First-principles data

When AgSn2Bi in R-3m is calculated with r2SCAN+rVV10, the width of hyperbolic range is 0.00 eV and the mean interband ε2 from 800 to 2500 nm is 41. When Ba2Cr2Ti4O13 in #12 is calculated with r2SCAN+U, the gap slope with pressure is -11.7 meV/GPa, the calculated gap slope with log volume is 1.59 eV, the calculated least direct gap slope with log volume is 1.47 eV, the log moment slope with log volume is 0.13 and the hydrostatic bulk modulus is 136 GPa. We ran r2SCAN on Ba6MgIn5 in Cmmm and found that its nearest neighbours (Ba–In) is 3.66 Å and its nearest neighbours (Ba–Mg) is 3.74 Å. When Sr2CoIn3 in #194 is calculated with r2SCAN, the electrons per atom (filled shells, Co 3d) is 7.7, the band centre from the Fermi level (filled shells, Co 3d) is -2.42 eV, the electrons per atom (filled shells, In 5s) is 1.3, the band centre from the Fermi level (filled shells, In 5s) is -5.43 eV, the electrons per atom (filled shells, In 5p) is 2.7 and the band centre from the Fermi level (filled shells, In 5p) is -2.24 eV.